At the PBE level, WOs3 [P63/mmc] shows a density of 21.30 g/cc, an energy above the convex hull of competing phases of -55 meV per atom, a cohesive energy of the solid of 8.46 eV per atom and a DOS(E_F) of 0.83 per eV per atom.